| crystal | space group | case | theory | remark | result |
|---|---|---|---|---|---|
| Mg3Y3Au2Al | P-62m | - | DFT (r2SCAN) | - | lattice constant a 7.671 Å; lattice constant c 4.055 Å |
| tetragonal Cr5Al intermetallic | P4/mmm | (110) facet, 8.1-Å-thick slab | DFT (r2SCAN) | doubtful | mean distance to the nearest neighbour 2.552 Å; distance between the film's outermost nuclei 6.588 Å; shortest distance between two atoms 2.525 Å |
| monoclinic ordered Sr0.5Ca0.5O2(010) slab | C2/m | 9.5-Å-thick slab | DFT (LDA) | - | electron affinity 1.98 eV |
| monoclinic hafnium tin sulfide (Hf3SnS8) | P2/m | 2D slab, 1 layer thick | r2SCAN+rVV10 | - | hole mass (harmonic mean over directions) 0.374 m_e |
| MgZrSb | P4/nmm | (100) surface, 10.8 Å film | DFT (LDA) | doubtful: it includes the strain energy of another functional's geometry | surface energy 1.34 J/m² |
| trigonal indium gallium aluminum nitride (InGa3Al2N6) | P31m | - | DFT (r2SCAN) | - | theoretical band gap 2.56 eV |
| Ga2Al3As3Sb2 | I-4m2 | (100) surface, 4.2 Å film | DFT (r2SCAN) | - | ionization potential 5.13 eV |
| MgSn3O4 | C2/m | - | MACE-MPA-0+D3(BJ) (machine-learned potential) | - | volume 17.7 Å³ per atom |